First-principles data

Q: What does HSE06 ΔSCF on r²SCAN+rVV10 geometries give for a C atom (in C4H12NSi; bonded to 3 H and C; one of 2 alike) of the adsorbed product of the step SiH2(NEt2)2 → SiH2(NEt2)* + NEt2* on clean ($\bar{1}$11)-oriented monoclinic HfO$_{2}$ surface (θ = 0.76 nm⁻²) (remark: not checked against measurements; the product may have lower forms)?
A: The core-level C 1s binding-energy shift (relative to C bonded to 3 H and C in gaseous SiH2(NEt2)2) is 0.03 eV.